Simulation summary

rhombohedral NiCrF$_6$ (R$\bar{3}$) / HSE06 / calculated band gap: 2.70 eV